According to r²SCAN+rVV10, the reaction O-H* + Hf(OtBu)4 → O-Hf(OtBu)3* + tBuOH (Hf(OtBu)4 = tetrakis(tert-butoxo)hafnium) at a full inhibitor layer of butylphosphonic acid (bound by BuPO3H2 + OH* → PC4H10O3* + H2O; 3.4 per nm²), less one molecule per cell, on amorphous SiO₂ film surface with an areal OH density of 4.1/nm² (1.45 nm² supercell) (remark: not checked against measurements; from a constrained structure, not a true saddle; one patch of a glass that a learned potential made; the slab has a lower form) has an energy of the transition state with respect to the separated reactants of 0.64 eV and an activation barrier relative to the adsorbed state of 1.85 eV.
At the rev-vdW-DF2//r²SCAN+rVV10 level, the reaction [C6H6N]* + Mo(C6H6)2 → [C6H6N]Mo(C6H6)* + C6H6 at a full inhibitor layer of aniline (bound by aniline + OH* → C6H6N* + H2O; 4.5 per nm²), less one molecule per cell, on amorphous Al₂O₃ film surface with an areal OH density of 7.2/nm² (1.11 nm² supercell) (remark: not checked against measurements; a structure isn't fully relaxed; from a constrained structure, not a true saddle; one patch of a glass that a learned potential made; the slab has a lower form; the true top may be higher) shows an energy of the transition state with respect to the separated reactants of 1.96 eV.
According to ωB97M-V//r²SCAN+rVV10, the reaction HfCl4 → HfCl3* + Cl* at a full inhibitor layer of benzenethiol (bound by PhSH + OH* → C6H5S* + H2O; 4.2 per nm²) on amorphous HfO₂ film surface with an areal OH density of 6.7/nm² (1.19 nm² supercell) (remark: not checked against measurements; one patch of a glass that a learned potential made) has an energy of the transition state with respect to the separated reactants of 0.07 eV, an activation barrier relative to the adsorbed state of 0.89 eV, a ΔE_TS, inhibited minus uninhibited surface, each at its best site of 2.61 eV and a reaction energy with the products still adsorbed, referenced to the separated reactants of -0.08 eV.
At the optB88-vdW//r²SCAN+rVV10 level, the reaction WF6 → WF5* + F* at a full inhibitor layer of acetylacetone (enol) (bound by Hacac + NH2* → C5H7O2* + NH3; 3.4 per nm²) on amorphous Si3N4 with 4.3 NH2 and 4.3 NH per nm² (1.16 nm² cell) (remark: not checked against measurements; from a constrained structure, not a true saddle; its edge-sharing tetrahedra may be unusually reactive; one patch of a glass that a learned potential made; the slab has a lower form) shows an energy of the transition state with respect to the separated reactants of 1.14 eV, an activation barrier relative to the adsorbed state of 1.59 eV and a ΔE_TS, inhibited minus uninhibited surface, each at its best site of 1.61 eV.
According to optB88-vdW//r²SCAN+rVV10, the reaction Hf(NMe2)4 → C8H23HfN4* + H* (by C-H scission; Hf(NMe2)4 = tetrakis(dimethylamido)hafnium) at a full inhibitor layer of aniline (bound by aniline → C6H6N* + ½ H2; 1.9 per nm²), less one molecule per cell, on bare Ru(0001) (1.57 nm² cell) (remark: not checked against measurements) has an energy of the transition state with respect to the separated reactants of -1.80 eV, an activation barrier relative to the adsorbed state of 0.55 eV, a ΔE_TS, inhibited minus uninhibited surface, each at its best site of 0.93 eV and a reaction energy with the products still adsorbed, referenced to the separated reactants of -2.77 eV.
At the rev-vdW-DF2//r²SCAN+rVV10 level, the reaction [C5H4N]* + Mo(NtBu)2(NMe2)2 → NMe2* + [C5H4N]Mo(NtBu)2(NMe2)* (Mo(NtBu)2(NMe2)2 = bis(tert-butylimido)bis(dimethylamido)molybdenum) at a full inhibitor layer of pyridine (bound by pyridine → C5H4N* + ½ H2; 4.7 per nm²), less one molecule per cell, on bare W(110) (1.48 nm² cell) (remark: not checked against measurements) shows an energy of the transition state with respect to the separated reactants of 2.05 eV, an activation barrier relative to the adsorbed state of 3.07 eV and a reaction energy with the products still adsorbed, referenced to the separated reactants of 1.02 eV.
At the r²SCAN+rVV10 level, the reaction Mo(cht)(CO)3 → C10H7MoO3* + H* (by C-H scission, on the surface's metal atoms; Mo(cht)(CO)3 = tricarbonyl(cycloheptatriene)molybdenum) at a full inhibitor layer of butanethiol (bound by BuSH → C4H9S* + ½ H2; 5.6 per nm²) on clean TiN(100) (1.78 nm² supercell) (remark: not checked against measurements; from a constrained structure, not a true saddle; other bonds change too; the inhibitors move aside, over an unknown barrier; the reference layer relaxed to a lower form) shows an energy of the transition state with respect to the separated reactants of 6.53 eV and a ΔE_TS, inhibited minus uninhibited surface, each at its best site of 7.24 eV.
At the rev-vdW-DF2//r²SCAN+rVV10 level, the reaction Mo(CO)6 → Mo(CO)5* + CO* at a full inhibitor layer of bis(dimethylamino)dimethylsilane (bound by SiMe2(NMe2)2 → SiC6H17N2* + ½ H2; 2.0 per nm²) on bare (110) face of molybdenum (1.54 nm² supercell) (remark: not checked against measurements; from a constrained structure, not a true saddle; the inhibitors move aside, over an unknown barrier; the top may be a constrained point on the way into the layer) shows an energy of the transition state with respect to the separated reactants of 0.55 eV and a ΔE_TS, inhibited minus uninhibited surface, each at its best site of 5.17 eV.
At the rev-vdW-DF2//r²SCAN+rVV10 level, the reaction O-[C5H13O2Si]* + MoCl5 → O-MoCl4* + [C5H13O2Si]Cl at a full inhibitor layer of trimethoxy(propyl)silane (bound by Si(nPr)(OMe)3 + H* → SiC5H13O2* + CH4O; 2.0 per nm²) on amorphous TiO2 with 4.1 OH per nm² (1.46 nm² cell) (remark: not checked against measurements; an unconfirmed saddle; one patch of a glass that a learned potential made) shows an energy of the transition state with respect to the separated reactants of 0.82 eV and an activation barrier relative to the adsorbed state of 1.51 eV.
At the rev-vdW-DF2//r²SCAN+rVV10 level, the reaction [C8H17S]* + Hf(NMe2)4 → NMe2* + [C8H17S]Hf(NMe2)3 (Hf(NMe2)4 = tetrakis(dimethylamido)hafnium) at a full inhibitor layer of 1-octanethiol (bound by OctSH → C8H17S* + ½ H2; 6.1 per nm²), less one molecule per cell, on bare (111) face of copper (1.48 nm² supercell) (remark: not checked against measurements; from a constrained structure, not a true saddle) shows an energy of the transition state with respect to the separated reactants of 5.60 eV and an activation barrier relative to the adsorbed state of 6.14 eV.
According to r²SCAN+rVV10, the reaction aniline → NHPh* + H* (by N-H scission) on hydroxylated (0001) surface of hexagonal La₂O₃ with 10.0 OH groups per nm² (1.20 nm² supercell) (remark: this method missed its lab check on barriers; the slab has a lower form; the surface has many forms, and lower ones may exist) has an energy of the transition state with respect to the separated reactants of -0.76 eV.
At the r²SCAN+rVV10 level, the reaction Si-N + NH3 → Si-NH2 + H-N of one molecule with one Si-N bond in amorphous Si₅₂N₅₆H₁₆ (a model of Si-rich SiN:H at 13 at.% H concentration) (scission of a representative 1.75 Å bond, with 4 N around the attacked silicon and 3 Si around the leaving nitrogen, whose other bonds lie 118° and 127° from it) (remark: barely checked against measurements; the glass is a bond-switching model; probably about 0.2 eV too low, to judge by coupled cluster on molecules; the attacked bond doesn't fully break; a higher saddle may lie on the way) shows a transition state energy E_TS (referenced to the free gas and pristine glass) of 2.57 eV and an E_act with respect to the molecule's most favorable state next to the bond of 3.17 eV.
According to rev-vdW-DF2//r²SCAN+rVV10, the reaction O-[C4H12NSi]* + Ru(EtCp)2 → O-Ru(EtCp)* + [C4H12NSi]EtCp (Ru(EtCp)2 = bis(ethylcyclopentadienyl)ruthenium) at a full inhibitor layer of bis(dimethylamino)dimethylsilane (bound by SiMe2(NMe2)2 + H* → SiC4H12N* + C2H7N; 1.4 per nm²), less one molecule per cell, on Cu₂O(100) with 5.6 bridging OH/nm² (model of native copper oxide) (1.43 nm² supercell) (remark: not checked against measurements; from a constrained structure, not a true saddle) has an energy of the transition state with respect to the separated reactants of 3.61 eV and an activation barrier relative to the adsorbed state of 4.66 eV.